{"formula": "Σ35 (513)[11-2] symmetric tilt grain boundary in fcc Au", "xc": "r²SCAN", "shortest Au-Au distance [Å]": 2.72}
{"formula": "amorphous SiO2 surface with Si-CH3 species at an areal density of 4.1 nm⁻²", "case": "Zr atom (in a molecule with no bond to the surface; bonded to 4 N) of intact adsorbed Zr(NEtMe)4, surface concentration Γ = 0.69 nm⁻²", "xc": "HSE06 ΔSCF on r2SCAN+rVV10 geometries", "remark": "not checked against measurements; one small patch, and a learned potential made the glass; less sure for a transition metal in a compound", "core-level Zr 3d5/2 binding-energy shift (relative to Zr bonded to 4 N in gaseous Zr(NEtMe)4) [eV]": -0.64}